Fe2Co3Al (Cmmm, No. 65) was studied in DFT-r2SCAN, where its density equals 7.66 g/cm³, its energy above competing phases equals 16 meV/atom, its cohesive energy equals 4.83 eV/atom and its states at Fermi level equals 0.17 per eV per atom.
Sc2B3C2 (Cmmm, No. 65) was studied in DFT-r2SCAN, where its density equals 3.34 g/cm³, its energy above competing phases equals 47 meV/atom and its states at Fermi level equals 0.28 per eV per atom.
Within r2SCAN+rVV10, La3TeS2 (P-3m1, No. 164) is found to have a density of 6.04 g/cm³, an energy above competing phases of 18 meV/atom, a cohesive energy of 5.80 eV/atom and a states at Fermi level of 0.54 per eV per atom.
CrSbO4 (I41md, No. 109) was studied in r2SCAN+U, where its density equals 6.08 g/cm³ and its energy above competing phases equals -120 meV/atom.
Within DFT-r2SCAN, Os7B3 (P63mc) is found to have a density of 19.33 g/cm³, an energy above competing phases of 259 meV/atom, a cohesive energy of 7.44 eV/atom and a states at Fermi level of 0.59 per eV per atom.
P4Se5 (P21, No. 4) was studied in r2SCAN+rVV10, where its density equals 3.61 g/cm³, its energy above competing phases equals 17 meV/atom and its cohesive energy equals 3.13 eV/atom.
Within DFT-r2SCAN, Sr3Ga2N4 (Pnna, No. 52) is found to have a density of 5.24 g/cm³, an energy above competing phases of -9 meV/atom and a cohesive energy of 4.15 eV/atom. In experiments on it, the density is 5.204 g/cm³ (orthorhombic, X-ray density).
La2CoSb4 (P-4m2, No. 115) was studied in DFT-r2SCAN, where its density equals 6.96 g/cm³, its energy above competing phases equals 79 meV/atom, its cohesive energy equals 4.10 eV/atom and its states at Fermi level equals 0.45 per eV per atom.
Ca5Ga2Bi (I4/mcm, No. 140) was studied in DFT-r2SCAN, where its density equals 3.80 g/cm³, its energy above competing phases equals -5 meV/atom, its cohesive energy equals 2.95 eV/atom and its states at Fermi level equals 0.43 per eV per atom.
ScPtAl (Pnma, No. 62) was studied in DFT-r2SCAN, where its density equals 8.47 g/cm³, its energy above competing phases equals -94 meV/atom, its cohesive energy equals 5.67 eV/atom and its states at Fermi level equals 0.43 per eV per atom.
AgMgGaTe3 (Cc, No. 9) was studied in r2SCAN+rVV10, where its density equals 5.17 g/cm³, its energy above competing phases equals 23 meV/atom and its cohesive energy equals 3.09 eV/atom.
Cr23C6-type Ni20Al3B6 was studied in DFT-r2SCAN, where its density equals 7.84 g/cm³, its energy above competing phases equals -18 meV/atom, its cohesive energy equals 5.26 eV/atom and its states at Fermi level equals 0.44 per eV per atom.
Hf2Nb2C3 (R-3m, No. 166) was studied in DFT-r2SCAN, where its density equals 10.41 g/cm³, its energy above competing phases equals 9 meV/atom, its cohesive energy equals 7.78 eV/atom and its states at Fermi level equals 0.24 per eV per atom.
Within r2SCAN+rVV10, Cs2InBr5 (Pnma) is found to have a density of 4.47 g/cm³, an energy above competing phases of 11 meV/atom and a cohesive energy of 3.03 eV/atom.
Ba2GeP2 (P21/c, No. 14) was studied in r2SCAN+rVV10, where its density equals 4.62 g/cm³, its energy above competing phases equals -33 meV/atom and its cohesive energy equals 4.19 eV/atom.
Within DFT-r2SCAN, Nb8InC4 (C2/m, No. 12) is found to have a density of 7.93 g/cm³, an energy above competing phases of 38 meV/atom, a cohesive energy of 7.02 eV/atom and a states at Fermi level of 0.45 per eV per atom.